Simulation summary

[PBEsol on HSE06 geometries] diamond cubic silicon, O–Pt defect pair (O_i–Pt_Si), charge -1, spin 1/2, about Cs symmetry, nucleus: Pt with 4 Si at 2.29 to 2.34 Å, part of the defect and with the most spin (remark: transition-metal guests' couplings missed their lab check; not a gapped ground state in this method; sensitive to the k-mesh; much of the isotropic part may be the PAW potential's error; rough, as it's sensitive to the k-mesh; the orbital term is left out, and may be large): A_iso(¹⁹⁵Pt) = -95 MHz